First-principles data

| Formula | Symmetry | Functional | Result |
|---|---|---|---|
| monoclinic hafnium cobalt silicide Hf3CoSi3 | C2/m | r2SCAN | stiffness coefficient c46 1.0 GPa |
| orthorhombic UO2Br | Cmcm | r2SCAN+rVV10 | stiffness coefficient c44 17.2 GPa; stiffness coefficient c55 21.4 GPa; stiffness coefficient c66 11.7 GPa |
| monoclinic C11H17N3O3 | Pc | r2SCAN+rVV10 | stiffness coefficient c46 -3.8 GPa |
| orthorhombic intermetallic Ti5Cr | Cmmm | r2SCAN | stiffness coefficient c11 172 GPa; stiffness coefficient c12 61.0 GPa; stiffness coefficient c13 83.1 GPa; stiffness coefficient c22 170 GPa; stiffness coefficient c23 83.9 GPa; stiffness coefficient c33 148 GPa |